Calculated properties

According to HSE06, trigonal Zn4SeTe3 (P3m1, trigonal) (remark: doubtful: it includes the strain energy of another functional's geometry) has a formation enthalpy of -0.7 eV/atom.

At the r2SCAN+D3(BJ)-ATM level, Zr4PdAu (P4/mmm) (remark: doubtful: it includes the strain energy of another functional's geometry) shows a formation enthalpy of -0.5 eV/atom.

According to PET-OMat-S (machine-learned potential), monoclinic Hf6B3N2 (C2/m, monoclinic) has a formation enthalpy of -1.0 eV/atom.

According to WC, trigonal Ni-Cu compound NiCu5 (P-3m1, trigonal) (remark: doubtful: it includes the strain energy of another functional's geometry) has a formation enthalpy of 0.0 eV/atom.

According to PBEsol, K2LiSb (Cmcm) has a formation enthalpy of -0.5 eV/atom.

According to r2SCAN, orthorhombic BaSrO2 (barium strontium oxide) (Cmmm, orthorhombic) has a formation enthalpy of -2.8 eV/atom.

According to r2SCAN+SOC, rhombohedral CdZn4Se4Te (R3m, rhombohedral) (remark: doubtful: it includes the strain energy of another functional's geometry) has a formation enthalpy of -0.7 eV/atom.

According to r2SCAN+SOC, tetragonal BaRh2B2 (barium rhodium boride) (I4/mmm, tetragonal) (remark: doubtful: it includes the strain energy of another functional's geometry) has a formation enthalpy of -0.6 eV/atom.

At the MACE-MPA-0 (machine-learned potential) level, rhombohedral YBiO3 (yttrium bismuth oxide) (R-3, rhombohedral) shows a formation enthalpy of -2.5 eV/atom.

According to r2SCAN+D3(BJ)-ATM, orthorhombic Zr-Ta-Au compound ZrTaAu8 (Cmmm, orthorhombic) has a formation enthalpy of -0.2 eV/atom.

At the rVV10 level, a two-dimensional crystal of monoclinic PdNb2S2Se4 (C2/m, monoclinic) (1 monolayer) shows a formation enthalpy of -0.7 eV/atom.

According to LDA, Mo2Ir5Pt (Amm2) has a formation enthalpy of -0.3 eV/atom.

According to r2SCAN, orthorhombic RhAsS (Pmn2_1, orthorhombic) has a formation enthalpy of -0.7 eV/atom.

At the r2SCAN level, monoclinic Ga3Al2N2Sb3 (Cm, monoclinic) shows a formation enthalpy of -0.2 eV/atom.

According to vdW-DF-C09, hexagonal RuB (ruthenium monoboride) (P6_3/mmc, hexagonal) (remark: doubtful: it includes the strain energy of another functional's geometry) has a formation enthalpy of -0.3 eV/atom.

According to SCAN+rVV10, rhombohedral Cd2AlIn3O8 (cadmium aluminum indium oxide) (R-3m, rhombohedral) has a formation enthalpy of -2.0 eV/atom.

At the r2SCAN level, a two-dimensional crystal of monoclinic Y2OBr2 (C2/m, monoclinic) (1 monolayer) (remark: doubtful: it includes the strain energy of another functional's geometry) shows a formation enthalpy of -2.6 eV/atom.

According to PBEsol, Bi4S3Se3 (Pmc21) has a formation enthalpy of -0.4 eV/atom.

At the PBEsol level, monoclinic Rb6Li2Ag4BiSb3 (Cm, monoclinic) shows a formation enthalpy of -0.3 eV/atom.

At the MACE-MPA-0+D3(BJ) (machine-learned potential) level, orthorhombic Cs4CdHgTe4 (cesium cadmium mercury telluride) (I222, orthorhombic) shows a formation enthalpy of -0.8 eV/atom.

According to r2SCAN+rVV10, orthorhombic MnV2Co6Ge3 (manganese vanadium cobalt germanide) (Immm, orthorhombic) (remark: doubtful: it includes the strain energy of another functional's geometry) has a formation enthalpy of -0.3 eV/atom.

According to r2SCAN, tetragonal Mg-Ni-Al compound MgNi2Al (P4/mmm, tetragonal) has a formation enthalpy of -0.4 eV/atom.

At the PBEsol level, tetragonal Sr5Au2O8 (strontium gold oxide) (I4/mmm, tetragonal) (remark: doubtful: two programs disagree under PBEsol) shows a formation enthalpy of -2.1 eV/atom.

At the LDA level, CsMgBr3 (P63/mmc) (remark: doubtful: it includes the strain energy of another functional's geometry) shows a formation enthalpy of -1.9 eV/atom.